Calculated properties

ordered Ge0.9Si0.1 in I-4m2, no. 119
functional: PET-OMat-S (machine-learned potential)
frequency of the lowest Γ-point optical mode (negative values denote imaginary frequencies): 62.39 cm^-1

rock-salt RbH in Fm-3m, -0.75% biaxial strain in the (001) plane
functional: vdW-DF-cx
frequency of the lowest Γ-point optical mode (negative values denote imaginary frequencies): 419.6 cm^-1

WSSe, ultrathin sheet
functional: AM05
frequency of the lowest Γ-point optical mode (negative values denote imaginary frequencies): 197.0 cm^-1

HfSi2CGe2 in P3m1, no. 156
functional: PET-MAD-S 1.6 (machine-learned potential)
frequency of the lowest Γ-point optical mode (negative values denote imaginary frequencies): 56.20 cm^-1

AlGa5N6 in Cm, no. 8
functional: PET-OMAD-S (machine-learned potential)
frequency of the lowest Γ-point optical mode (negative values denote imaginary frequencies): 134.9 cm^-1

w-boron nitride, (10-10) in-plane biaxial strain of +1.6%, no out-of-plane cell relaxation
functional: r²SCAN+D3(BJ)-ATM
frequency of the lowest Γ-point optical mode (negative values denote imaginary frequencies): 482.4 cm^-1
mean electronic dielectric constant ε∞: 4.496
measured: unstrained BN (zincblende, F-43m): electronic permittivity 4.46 (300 K)

ordered Sn0.5Si0.5C in P3m1, no. 156, -0.75% (0001) biaxial strain
functional: MACE-MPA-0 (machine-learned potential)
frequency of the lowest Γ-point optical mode (negative values denote imaginary frequencies): 161.8 cm^-1

ordered In0.25Ga0.75Se0.25S0.75 in P3m1, no. 156, +1.6% (0001) biaxial strain
functional: PET-OMAD-S+D3(BJ) (machine-learned potential)
frequency of the lowest Γ-point optical mode (negative values denote imaginary frequencies): 25.92 cm^-1

Ni4PdPtCo2 in Pmmm, no. 47
functional: MACE-MPA-0 (machine-learned potential)
frequency of the lowest Γ-point optical mode (negative values denote imaginary frequencies): 103.0 cm^-1

PbLiSi in P6_3/mmc, no. 194
functional: LDA
frequency of the lowest Γ-point optical mode (negative values denote imaginary frequencies): 44.98 cm^-1

HfMoN2 in P-6m2
functional: PET-OMAD-S (machine-learned potential)
frequency of the lowest Γ-point optical mode (negative values denote imaginary frequencies): 122.2 cm^-1

half-Heusler NiHfSi
functional: optB86b-vdW
frequency of the lowest Γ-point optical mode (negative values denote imaginary frequencies): 240.9 cm^-1

tetragonal hafnium oxide, -3% (001) biaxial strain
functional: PBEsol
frequency of the lowest Γ-point optical mode (negative values denote imaginary frequencies): 117.6 cm^-1
mean electronic dielectric constant ε∞: 5.134
measured: unstrained HfO2 (phase not stated): electronic permittivity 4 (from refractive index squared)

Al3CuCo2W2 in Pmmm, no. 47
functional: EAM (force field)
remark: doubtful: it relaxed to a cell whose proportions differ from the given one's by over 8%
frequency of the lowest Γ-point optical mode (negative values denote imaginary frequencies): 84.95 cm^-1

Ti3TaSi4 in Pmmm, no. 47
functional: PET-OMAD-S (machine-learned potential)
frequency of the lowest Γ-point optical mode (negative values denote imaginary frequencies): -41.11 cm^-1

ZnMn3N in Pm-3m, no. 221
functional: PBE
remark: not the ground state
frequency of the lowest Γ-point optical mode (negative values denote imaginary frequencies): 157.3 cm^-1